Computed values

DD-r2SCAN run on monoclinic HfO₂ in P2₁/c, no. 14, Hᵢ-Sc_Hf, total magnetic moment 1 μB for q = +1 and 0 μB for q = 0 (remark: the host also self-traps holes; from an extrapolated curve; such barriers missed their lab check, and real ones can be far lower) finished: classical hole trapping barrier from configuration-coordinate potential energy curves, defect charge 0 before capture = 0.02 eV, activation barrier for capture of a hole at charge 0, Marcus model = 0.03 eV
r2SCAN meta-GGA run on diamond cubic Si in Fd-3m, no. 227, V_Si-Se_Si, total magnetic moment 1 μB for q = +1 and 2 μB for q = 0 (remark: the spin is unsure; the carrier changes its orbital on the way; from an extrapolated curve; such barriers missed their lab check, and real ones can be far lower) finished: classical barrier for electron capture at charge state +1 (configuration-coordinate diagram) = 0.10 eV, classical hole trapping barrier from configuration-coordinate potential energy curves, defect charge 0 before capture = 0.05 eV
HISS run on beta-Si₃N₄, V_N-Mg_Si, N site surrounded by 3 Si atoms averaging 1.74 Å away, m_tot(q = -2) = 1 μB, m_tot(q = -3) = 0 μB (remark: the pair isn't bound at some charges; such barriers missed their lab check, and real ones can be far lower) finished: classical barrier for electron capture at charge state -2 (configuration-coordinate diagram) = 0.02 eV, ΔEb for e⁻ capture (Marcus), initial charge state -2 = 0.02 eV